[r2SCAN on HSE06 geometries] hexagonal BN, nitrogen on the boron site (N_B), at the measured lattice, charge -1, spin 1/2, about Cs symmetry, nucleus: B with 3 N at 1.43 to 1.44 Å, 2.43 Å from the atom with the most spin, mean of 2 alike (remark: a lower, rearranged state exists; in a test radical the isotropic part was over 25% off the all-electron value): ¹¹B isotropic HFCC = 16.2 MHz, dipolar hyperfine coupling T of ¹¹B (A∥ = a_iso + 2T) = 2.11 MHz